{"compound": "GdCrTeO6", "space_group": "P-31c", "method": "r²SCAN+U", "atomic volume [Å³ per atom]": 13}
{"compound": "PbFeP2O7", "space_group": "P21/c", "system": "at 600 K", "method": "r²SCAN+U", "wavenumber below which vibrational modes carry 50% of the heat current [1/cm]": 40, "wavenumber below which vibrational modes carry 90% of the heat current [1/cm]": 288}
{"compound": "LaRu2Si2", "space_group": "I4/mmm", "method": "r2SCAN", "root-mean-square displacement of La along one axis at 0 K [Å]": 0.035, "root-mean-square displacement of Ru along one axis at 0 K [Å]": 0.033, "root-mean-square displacement of Si along one axis at 0 K [Å]": 0.046}
{"compound": "GaAl3P4", "space_group": "P-43m", "system": "positive charge carriers (holes)", "method": "PBEsol on HSE06 bands with spin–orbit coupling", "ħω_max [meV]": 60}